Computed values

- Au₅Mn in P6̄2m, No. 189, +4.5% shear strain between [0001] and [1-100]: MS-PBEl average DOS within approximately ±0.2 eV of the Fermi level 0.348 states/eV per atom, spin polarization ratio near the Fermi energy -18.13 %, maximum site-projected spin moment 4.252 μ_B